{"formula": "YSc3Zr2N6", "sg": "C2/m", "xc": "HSE06", "calculated Eg [eV]": 0.00}
{"formula": "CaNi8In3", "sg": "R3m", "xc": "r2SCAN", "volume [Å³ per atom]": 13.9}
{"formula": "Cs2FeCl4", "sg": "I4/mmm", "xc": "r2SCAN+U+rVV10", "convex hull distance ΔE_hull [meV/atom]": 4, "D_calc [g cm⁻³]": 3.59}
{"formula": "Y2Pd3Ge2", "sg": "C2/m", "xc": "r2SCAN", "bulk modulus B [GPa]": 119}
{"formula": "C24H26N2O14Zn2", "sg": "P-1", "xc": "HSE06", "calculated Eg [eV]": 2.42}
{"formula": "NbNi4B2", "sg": "Cmmm", "xc": "r2SCAN", "avg. Bader vol. (Nb) [Å^3]": 11.7, "avg. Bader vol. (Ni) [Å^3]": 10.2, "avg. Bader vol. (B) [Å^3]": 8.2}
{"formula": "NaLa2BiO6", "sg": "P2_1/c", "xc": "r2SCAN + SOC", "valence-band spin splitting Δv [meV]": 0.00, "VB spin-splitting coefficient α [eV Å]": 0.00, "energy separation of the spin-split conduction bands [meV]": 0.00, "conduction-band spin-splitting coefficient α [eV Å]": 0.00}
{"formula": "SrSnTeSe", "sg": "Pmm2", "xc": "r2SCAN+rVV10", "electron DOS mass mde [m₀]": 0.63, "NC (300 K) [cm^-3]": 1.3e+19, "energy separation to the next conduction band [eV]": 0.55, "hole eff. mass [m₀]": 0.15, "hole density-of-states effective mass [m₀]": 0.33, "effective density of states at the valence band edge at room temperature [cm^-3]": 4.7e+18}